First-principles data

With LAK, we obtain for InGa2N3 [Imm2] an average volume per atom of 13.1 A^3/atom.
With HSE06@PBE, we obtain for indium oxide [Pnma] a calculated direct band gap of 1.537 eV. When In2O3 (cubic, Ia-3) is measured, the band gap is 2.8 eV.